Simulation summary

r²SCAN run on La6Zn5Sn (Cmmm) finished: permittivity at 633 nm (ε1) = -5.1, permittivity at 633 nm (ε2) = 22
r²SCAN run on Sr3LaPd4 (P4/mmm) finished: permittivity at 633 nm (ε1) = -5.5, permittivity at 633 nm (ε2) = 15
r²SCAN run on orthorhombic Sc5Pd4Si6 (Immm) finished: permittivity at 633 nm (ε1) = 9.2, permittivity at 633 nm (ε2) = 20
r²SCAN run on La3Ag9Ga2 (Immm) finished: permittivity at 633 nm (ε1) = -11, permittivity at 633 nm (ε2) = 16